Computed values

compound	symmetry	method	result
GaOF	Pmmn	r2SCAN+rVV10	elastic constant C11 298 GPa; elastic constant C12 113 GPa; elastic constant C13 31.5 GPa; elastic constant C22 255 GPa; elastic constant C23 24.8 GPa; elastic constant C33 61.1 GPa
Th7Fe3	P63mc, No. 186	r2SCAN	elastic constant C11 86.6 GPa; elastic constant C12 45.8 GPa; elastic constant C13 44.2 GPa; elastic constant C33 98.0 GPa; elastic constant C44 14.5 GPa
Mn5Ti(PO4)6	P1, No. 1	r2SCAN+U	elastic constant C24 -1.4 GPa; elastic constant C25 -9.9 GPa; elastic constant C26 1.2 GPa; elastic constant C34 -1.2 GPa; elastic constant C35 -8.5 GPa; elastic constant C36 1.1 GPa
Zr2RhGe	Pmc21, No. 26	r2SCAN	elastic constant C44 51.9 GPa; elastic constant C55 91.8 GPa; elastic constant C66 76.3 GPa
Sr2BiInO6	P21/c, No. 14	r2SCAN	elastic constant C44 75.6 GPa; elastic constant C55 63.7 GPa; elastic constant C66 64.8 GPa; elastic constant C15 1.4 GPa; elastic constant C25 -0.9 GPa; elastic constant C35 1.3 GPa
NbZn3Ga3	R-3m, No. 166	r2SCAN	elastic constant C11 223 GPa; elastic constant C12 66.6 GPa; elastic constant C13 47.0 GPa; elastic constant C33 192 GPa; elastic constant C44 52.0 GPa; elastic constant C14 13.0 GPa
MnUO4	Imma	r2SCAN+U	elastic constant C44 49.4 GPa; elastic constant C55 18.4 GPa; elastic constant C66 57.7 GPa
BiCoSeO6	P-31c	r2SCAN+U	elastic constant C11 322 GPa; elastic constant C12 134 GPa; elastic constant C13 108 GPa; elastic constant C33 227 GPa; elastic constant C44 83.5 GPa; elastic constant C15 29.2 GPa
RuP2O7	P-1	r2SCAN	elastic constant C24 3.0 GPa; elastic constant C25 17.4 GPa; elastic constant C26 -25.4 GPa; elastic constant C34 4.0 GPa; elastic constant C35 -7.5 GPa; elastic constant C36 -32.7 GPa
SrMgGa2Al2	P-3m1	r2SCAN	elastic constant C11 92.5 GPa; elastic constant C12 32.0 GPa; elastic constant C13 30.8 GPa; elastic constant C33 73.4 GPa; elastic constant C44 29.8 GPa; elastic constant C14 -8.9 GPa
C28H34CdN6O10	P-1, No. 2	r2SCAN+rVV10	elastic constant C45 -2.4 GPa; elastic constant C46 2.0 GPa; elastic constant C56 -3.6 GPa
Li2Ca4Si4O13	P-1, No. 2	r2SCAN	elastic constant C11 162 GPa; elastic constant C12 59.0 GPa; elastic constant C13 41.1 GPa; elastic constant C22 147 GPa; elastic constant C23 48.3 GPa; elastic constant C33 172 GPa
TlNbO4	P2/c, No. 13	r2SCAN	elastic constant C46 -6.6 GPa
C8H10Ag2N6O4S	C2/c	r2SCAN+rVV10	elastic constant C44 13.4 GPa; elastic constant C55 16.6 GPa; elastic constant C66 11.9 GPa; elastic constant C15 -7.8 GPa; elastic constant C25 1.3 GPa; elastic constant C35 -5.9 GPa
MgPdAgGa	F-43m, No. 216	r2SCAN	elastic constant C11 127 GPa; elastic constant C12 101 GPa; elastic constant C44 59.4 GPa
BaMn2N3	Cmcm, No. 63	r2SCAN	elastic constant C11 112 GPa; elastic constant C12 45.3 GPa; elastic constant C13 0.1 GPa; elastic constant C22 79.3 GPa; elastic constant C23 23.9 GPa; elastic constant C33 186 GPa